Computed values

Task: estimate the DFT-r2SCAN result for an O atom (bonded to 1 In and 2 Ga; 3.14 Å from the defect) at an O vacancy holding one H (charge -1; as H on metal; the missing O was bonded to 1 Ga and 2 Zn; nearest metals Zn at 1.6 Å, Ga at 1.7 Å, Zn at 2.1 Å, Zn at 2.8 Å and Zn at 3.7 Å) in low-density a-InGaZnO4 (ρ = 5.24 g/cm³) (remark: not checked against measurements; a learned potential made the glass; it may ionize in a larger cell; metals trap two of the electrons, and in HSE06 such forms are almost never as stable as charge +1; without the cell's charged background, about 0.2 eV higher per unit of positive charge; with the core hole its sign may differ).
Answer: initial-state O 1s binding-energy shift (relative to its element's mean in the defect-free film) 0.06 eV and initial-state O 1s binding-energy shift (relative to the same atom without the defect) -0.27 eV